DFT results

Calculations on the V₅Si₃ (110) [I4/mcm]/PtIn₂ (110) [Fm3̄m] interface with r²SCAN+rVV10 yield a work of interfacial separation of 2.83 J/m², a minimum atom–atom distance between film and substrate of 2.55 Å and a ΔΦ (V₅Si₃ relative to PtIn₂) of -0.12 eV.
Calculations on the TmTl (111) [Pm3̄m]/VIr₃ (111) [Pm3̄m] interface with r²SCAN+rVV10 yield a work of interfacial separation of 3.69 J/m², a minimum atom–atom distance between film and substrate of 2.73 Å and a ΔΦ (TmTl relative to VIr₃) of -2.36 eV.
Calculations on the TaN (101̄0) [P6̄m2]/TaSe₃ (001) [P2₁/m] interface with r²SCAN+rVV10 yield a work of interfacial separation of 0.41 J/m², a minimum atom–atom distance between film and substrate of 2.94 Å and a ΔΦ (TaN relative to TaSe₃) of -0.23 eV.
With r²SCAN+rVV10, we obtain for the VB₂ (101̄1) [P6/mmm]/MoO₃ (100) [Pnma] interface (remark: this method failed a lab check: work of separation) a work of interfacial separation of 1.19 J/m².
With r²SCAN+rVV10, we obtain for Sb (0001) on top of rock salt-type TiC (001) a work of separation (WoS) of 0.58 J/m², a work of adhesion Wad (at most 2γ_metal) of 0.58 J/m², a wetting angle of 23 ° and an interlayer distance at the interface of 2.58 Å.
With r²SCAN+rVV10, we obtain for the Ti₃AlC (100) [Pm3̄m]/BaCu₂Se₂ (100) [Pnma] interface (remark: this method failed a lab check: work of separation) a work of interfacial separation of 2.51 J/m².
Calculations on the AlGaN₂ (100) [Pmc2₁] [wurtzite (11-20)]/CaWO₄ (001) [I4₁/a] interface with r²SCAN+rVV10 yield a work of interfacial separation of 2.38 J/m², a minimum atom–atom distance between film and substrate of 1.82 Å and a dipole-induced potential shift at the interface of -0.16 eV.
With r²SCAN+rVV10, we obtain for CoAl (110) on top of TaN-terminated TaN (101̄1) (tungsten carbide type) a work of separation (WoS) of 3.32 J/m², a work of adhesion Wad (at most 2γ_metal) of 3.32 J/m², a wetting angle of 76 ° and an interlayer distance at the interface of 2.00 Å.
With r²SCAN+rVV10, we obtain for Fm-3m GeTe(110) on Fd-3m Lu2Ti2O7(110) a work of interfacial separation of 0.53 J/m², a minimum atom–atom distance between film and substrate of 1.83 Å and a dipole-induced potential shift at the interface of 1.07 eV.
With r²SCAN+rVV10, we obtain for Pmc21 AlGaN2(010) [wurtzite (10-10)] on R3m InSe(0001) a work of interfacial separation of 0.37 J/m², a minimum atom–atom distance between film and substrate of 2.90 Å and a dipole-induced potential shift at the interface of 0.35 eV.
With r²SCAN+rVV10, we obtain for the BaSrTi₂O₆ (110) [I4mm] [perovskite (100)]/InGa₃N₄ (010) [Cm] [wurtzite (11-20)] interface a work of interfacial separation of 2.21 J/m² and a minimum atom–atom distance between film and substrate of 2.01 Å.
With r²SCAN+rVV10, we obtain for the FeAs₂ (010) [Pnnm]/LaAlO₃ (110) [Pm3̄m] interface a work of interfacial separation of 1.29 J/m², a minimum atom–atom distance between film and substrate of 2.12 Å and a dipole-induced potential shift at the interface of 0.52 eV.
Calculations on the Sr₂PdO₃ (001) [Immm]/MoS₂ (0001) [P6₃/mmc] interface with r²SCAN+rVV10 yield a work of interfacial separation of 0.52 J/m², a minimum atom–atom distance between film and substrate of 3.20 Å and a dipole-induced potential shift at the interface of -1.71 eV.
Calculations on the In₂Se₃ (101̄0) [P6₁]/MgMoO₄ (010) [C2/m] interface with r²SCAN+rVV10 yield a work of interfacial separation of 0.26 J/m², a minimum atom–atom distance between film and substrate of 2.24 Å and a dipole-induced potential shift at the interface of 0.68 eV.
Calculations on the HfN (100) [Fm3̄m]/Sc₂S₃ (001) [Fddd] interface with r²SCAN+rVV10 (remark: this method failed a lab check: work of separation) yield a work of interfacial separation of 1.28 J/m².
With r²SCAN+rVV10, we obtain for the La₃TaO₇ (100) [Cmcm]/SrTiN₂ (001) [P4/nmm] interface a work of interfacial separation of 0.99 J/m², a minimum atom–atom distance between film and substrate of 2.51 Å and a dipole-induced potential shift at the interface of -0.89 eV.
Calculations on the CsPbCl₃ (100) [Pm3̄m]/LaCuOS (001) [P4/nmm] interface with r²SCAN+rVV10 yield a work of interfacial separation of 0.90 J/m², a minimum atom–atom distance between film and substrate of 2.32 Å and a dipole-induced potential shift at the interface of -0.04 eV.
Calculations on the Mg₂Si (110) [Fm3̄m]/AgAlTe₂ (101) [I4̄2d] interface with r²SCAN+rVV10 yield a work of interfacial separation of 0.89 J/m², a minimum atom–atom distance between film and substrate of 2.53 Å and a dipole-induced potential shift at the interface of -0.54 eV.
With r²SCAN+rVV10, we obtain for P-31m Ta2N(10-10) on Fm-3m ZrN(100) a work of interfacial separation of 2.84 J/m², a minimum atom–atom distance between film and substrate of 2.20 Å and a ΔΦ (Ta₂N relative to ZrN) of 2.14 eV.
With r²SCAN+rVV10, we obtain for Ir (001) on top of matlockite-type LaOCl (001) (remark: this method failed a lab check: a work of adhesion's change between two substrates) a work of separation (WoS) of 0.82 J/m², a work of adhesion Wad (at most 2γ_metal) of 0.82 J/m² and a wetting angle of 140 °.
With r²SCAN+rVV10, we obtain for Pm-3m TmIn3(110) on Pnma YScO3(100) (remark: this method failed a lab check: work of separation) a work of interfacial separation of 1.43 J/m².
Calculations on Fddd TiSi2(111) on Fddd RuGa2(111) with r²SCAN+rVV10 (remark: this method failed a lab check: work of separation) yield a work of interfacial separation of 3.60 J/m².
With r²SCAN+rVV10, we obtain for the Rh₂P (111) [Fm3̄m]/HfTe₅ (010) [Cmcm] interface a work of interfacial separation of 0.90 J/m², a minimum atom–atom distance between film and substrate of 2.54 Å and a ΔΦ (Rh₂P relative to HfTe₅) of 0.22 eV.
Calculations on the RuO₂ (110) [P4₂/mnm]/La₂SiO₅ (010) [P2₁/c] interface with r²SCAN+rVV10 (remark: this method failed a lab check: work of separation) yield a work of interfacial separation of 0.94 J/m².